DFT results

## HfSnSe4 (space group C2/m), sheet, 2 layers
PBE+D3(BJ) results
workfunction: 5.81 eV

## CaMgH4 (space group I41md)
DFT-PBE results
harmonic average of the effective mass of holes over crystal directions: 1.278 m_0